Q: What does TM give for Ta3AlC2 (space group P6_3/mmc)?
A: The electronic density of states near the Fermi level (within about 0.4 eV) is 0.186 states/eV per atom.

Q: What does HSE03 give for Sc14Hf14Ir19Pd2 (space group P1) (close pair)?
A: The electronic density of states near the Fermi level (within about 0.4 eV) is 0.283 states/eV per atom.

Q: What does r2SCAN give for the point defect C_S[0] in Y4CNS2 (space group P-3m1) (32-atom cell)?
A: The electronic density of states near the Fermi level (within about 0.4 eV) is 0.179 states/eV per atom.

Task: estimate the r2SCAN-L result for the point defect Ti_Sc in CrB-type ScSi (1 in 14).
Answer: electronic density of states near the Fermi level (within about 0.4 eV) 0.532 states/eV per atom

Task: estimate the r2SCAN result for the point defect Al_Si in TaVSi (space group Pnma) (1 in 8).
Answer: electronic density of states near the Fermi level (within about 0.4 eV) 0.385 states/eV per atom

Q: What does r2SCAN give for the point defect V_Rh[0] in NbRuRhPt (space group Pmmm) (32-atom cell)?
A: The electronic density of states near the Fermi level (within about 0.4 eV) is 0.629 states/eV per atom.

Q: What does r2SCAN give for the point defect As_N[0] (next to 1 Al and 3 Ga) in Ga3AlN2As2 (space group Pm) (32-atom cell)?
A: The electronic density of states near the Fermi level (within about 0.4 eV) is 0.075 states/eV per atom.

Task: estimate the LAK result for WAs2 (space group C2/m).
Answer: electronic density of states near the Fermi level (within about 0.4 eV) 0.357 states/eV per atom